Simulation summary

Within r²SCAN+rVV10, Co(0001) on In2O3(01−12) (corundum structure) (remark: this method failed a lab check: a work of adhesion's change between two substrates) is found to have a work of separation (WoS) of 2.04 J m⁻², an adhesion work (no more than twice the surface energy of the metal) of 2.04 J m⁻² and a contact angle (CA) of 102 °.
Within r²SCAN+rVV10, a MnPd (001)/Ni3Se2 (10-11) stack is found to have a work of interfacial separation of 2.34 J m⁻², a shortest film–substrate distance of 2.46 Å and a CPD of -0.40 eV.
Within r²SCAN+rVV10, a ZnSnAs2 (100)/ZnGeAs2 (100) stack, fit 3 is found to have a work of separation (WoS) of 1.91 J m⁻², a shortest cross-interface distance d_min of 2.42 Å and an interfacial dipole shift of -0.22 eV.
Within r²SCAN+rVV10, an Al (001)/PtCoO2 (01−12) stack (remark: this method failed its lab check) is found to have a work of separation (WoS) of 2.87 J m⁻², an adhesion work (no more than twice the surface energy of the metal) of 2.39 J m⁻² and a contact angle (CA) of 0 °.